First-principles data

Formula; Space group; Functional; Remark; net spin moment [Bohr magnetons per atom]
dittmarite-type KMgPO4·H2O; -; r2SCAN+rVV10; -; 0.00
CsCuTeSe2; C2/c; r2SCAN+rVV10; -; 0.00
Rb2TiN2; Ibam; r2SCAN+rVV10; -; 0.00
IrSbTe; Pca21; r2SCAN+rVV10; -; 0.00
Rh3Sn; P4/mmm; PBE; -; 0.00
CoRuP; Pnma; r2SCAN; -; 0.55
SrAu2Br8; C2/m; rev-vdW-DF2; -; 0.00
U2PtSi3; Pmm2; r2SCAN; -; 0.00
Bi3O4Cl; P4/mmm; r2SCAN+rVV10; -; 0.00
NaYSi2O4(OH)4; I-4; r2SCAN+rVV10; -; 0.00
Y2O3; Pmma; r2SCAN; -; 0.00
Sr3TiIrO7; I4mm; r2SCAN; the magnetic order is undecided; 0.08
Ta4VGeC4; P3m1; r2SCAN; -; 0.00
Ni5V2O10F2; P-1; r2SCAN+rVV10; -; 0.00
HeK4ZnAs2; R-3m; r2SCAN; -; 0.00
KC5F3; P-3; r2SCAN+rVV10; -; 0.00
LuPS; P4/nmm; r2SCAN; -; 0.00
Mg2VCl6; P-31m; r2SCAN+U+rVV10; -; 0.00
Ni3S2; R-3c; r2SCAN; -; 0.00
LuAgSb2; P4/nmm; r2SCAN; -; 0.00
ZrCoGa5; P4/mmm; r2SCAN; -; 0.00
La2TiVO6; P21/c; r2SCAN+U; -; 0.00
Tl9LaTe6; I4/m; r2SCAN+rVV10; -; 0.00
AuCu3-type PrSn3; -; PBE; 4f moments left out; 0.00
NbMnH; P4/nmm; r2SCAN; -; 0.00
Y(BH4)Br2; Imm2; r2SCAN+rVV10; -; 0.00
AcPtSb; P213; r2SCAN; -; 0.00
vacancy-ordered double perovskite Cs2PdBr6; -; rev-vdW-DF2; -; 0.00
KFeSiO4; P63; r2SCAN+U+rVV10; -; 0.00
AlP3O9; P-3c1; r2SCAN+rVV10; -; 0.00
RbAlTi2O6; Cmcm; r2SCAN+rVV10; -; 0.00
BaAuGe2Si; I4mm; r2SCAN; -; 0.00